First-principles data

At the rev-vdW-DF2 level, Si$_{2}$H$_{6}$(ads) → SiH$_{3}$SiH$_{2}$(ads) + H(ads) on Ru(0001) at an O precoverage of 5.9 nm⁻² (1.02 nm² cell) shows a Si-H distance in the transition state (breaking bond) of 2.25 Å, a magnitude of the transition state's imaginary frequency (rigid slab) of 341 cm-1, a net Bader charge on the adsorbate in the transition state of 0.56 e and a zero-point correction to the forward barrier of -0.04 eV.
According to rev-vdW-DF2, cleavage of hydrogen from surface-bound SiH$_{2}$I, with SiHI and H both staying adsorbed, on TaSi$_{2}$(10$\bar{1}$2) terminated by silicon has a Si-H distance in the transition state (breaking bond) of 2.20 Å, a magnitude of the transition state's imaginary frequency (rigid slab) of 328 cm-1, a net Bader charge on the adsorbate in the transition state of -0.50 e and a zero-point correction to the forward barrier of -0.08 eV.
According to rev-vdW-DF2, the reaction cyclo[CH(SiH2)CHCHCHCH]* → cyclo[CH(SiH)CHCHCHCH]* + H* on Si-terminated tetragonal MoSi2(112) (remark: the saddle has no imaginary mode on a rigid slab) has a Si-H distance in the transition state (breaking bond) of 2.22 Å, a net Bader charge on the adsorbate in the transition state of -1.48 e and a zero-point correction to the forward barrier of -0.03 eV.
According to rev-vdW-DF2, H abstraction from adsorbed SiH$_{3}$OC(CH$_{3}$)(CHC(CH$_{3}$)(O)), giving SiH$_{2}$OC(CH$_{3}$)(CHC(CH$_{3}$)(O))* + H*, on Cu(111) (remark: it probably has a faster way to split) has a Si-H distance in the transition state (breaking bond) of 1.79 Å, a magnitude of the transition state's imaginary frequency (rigid slab) of 63 cm-1, a net Bader charge on the adsorbate in the transition state of -0.23 e and a zero-point correction to the forward barrier of -0.05 eV.
At the rev-vdW-DF2 level, SiH$_{2}$(ads) → SiH(ads) + H(ads) on Ni-terminated δ-Ni$_{2}$Si(100) (axes b < a < c) (remark: the surface itself rearranges) shows a Si-H distance in the transition state (breaking bond) of 2.30 Å, a magnitude of the transition state's imaginary frequency (rigid slab) of 375 cm-1, a net Bader charge on the adsorbate in the transition state of 0.05 e and a zero-point correction to the forward barrier of -0.08 eV.
At the rev-vdW-DF2 level, bond scission in SiH$_{2}$* yielding SiH* + H* on Si-terminated HfSi(210) (axes chosen so that b < c < a) shows a Si-H distance in the transition state (breaking bond) of 2.15 Å, a magnitude of the transition state's imaginary frequency (rigid slab) of 739 cm-1, a net Bader charge on the adsorbate in the transition state of -0.72 e and a zero-point correction to the forward barrier of -0.09 eV.
At the rev-vdW-DF2 level, the reaction SiHBr2* → SiBr2* + H* on Si-terminated ZrSi2(021) (axes c < a < b) shows a Si-H distance in the transition state (breaking bond) of 1.99 Å, a magnitude of the transition state's imaginary frequency (rigid slab) of 564 cm-1, a net Bader charge on the adsorbate in the transition state of -0.72 e and a zero-point correction to the forward barrier of -0.10 eV.
According to rev-vdW-DF2, H loss from Si$_{2}$H$_{6}$* to give SiH$_{3}$SiH$_{2}$* and H* on Si-terminated C49-TiSi$_{2}$(021) (a axis shortest, b axis longest) has a Si-H distance in the transition state (breaking bond) of 1.81 Å, a magnitude of the transition state's imaginary frequency (rigid slab) of 219 cm-1, a net Bader charge on the adsorbate in the transition state of -0.39 e and a zero-point correction to the forward barrier of -0.08 eV.